First-principles data

Ta4Pt (I4/m) | r2SCAN+SOC | average DOS within approximately ±0.4 eV of the Fermi level: 0.716 states/eV per atom
Ba1 Cd2 Ge2 (Fmmm, #69) | PBEsol+D3 | average DOS within approximately ±0.4 eV of the Fermi level: 0.318 states/eV per atom
Ag2 Ca1 Ni2 Si4 Sr1 (C222, #21) | LDA (VWN) | average DOS within approximately ±0.4 eV of the Fermi level: 0.542 states/eV per atom
Pd1 Se1 Te1 (P21/c, #14), ε_[010] = +0.8%, uniaxial | rVV10 | average DOS within approximately ±0.4 eV of the Fermi level: 0.594 states/eV per atom | total energy per atom referenced to zero strain: 0.243 meV per atom | applied uniaxial stress (σ > 0 for tension): 0.378 GPa
ZrTi3S7Se (P3m1) | vdW-DF3-opt1 | average DOS within approximately ±0.4 eV of the Fermi level: 0.279 states/eV per atom
Co2 Ni1 P6 Si3 (C2, #5), under an applied pressure of 4 GPa | GGA-PBEsol | average DOS within approximately ±0.4 eV of the Fermi level: 0.457 states/eV per atom
Bi6 Ca1 In3 Sr2 (C2/m, #12) | r²SCAN | average DOS within approximately ±0.4 eV of the Fermi level: 0.426 states/eV per atom
Cd3 Co1 Fe2 Rh3 Sc3 (Imm2, #44) | HSE12s (remark: doubtful: it relaxed to a cell whose proportions differ from the given one's by over 8%) | average DOS within approximately ±0.4 eV of the Fermi level: 0.546 states/eV per atom | near-EF spin polarization: -21.80 % | maximum site-projected spin moment: 3.552 μB | excess enthalpy over a mechanical mixture of F-43m ScRhFeCd and F-43m ScRhCoCd: 10.88 meV per atom
In4 Ir1 La2 Pd1 (Amm2, #38) | optB88-vdW | average DOS within approximately ±0.4 eV of the Fermi level: 0.616 states/eV per atom
C6 Hf2 Mo1 Ta3 (P-3m1, #164) | SCAN | average DOS within approximately ±0.4 eV of the Fermi level: 0.319 states/eV per atom
Al2 Cu1 Pd1 Zr2 (C2/m, #12) | HSE | average DOS within approximately ±0.4 eV of the Fermi level: 0.455 states/eV per atom | near-EF spin polarization: 6.11 % | maximum site-projected spin moment: 0.762 μB
Al1 Ga2 O6 Pd3 (C2/m, #12) | MS-B86bl | average DOS within approximately ±0.4 eV of the Fermi level: 0.139 states/eV per atom